Computed values

We ran vdW-DF2 on Pb5Si3 (space group Pm, no. 6) and found that its theoretical energy gap is 0.00 eV.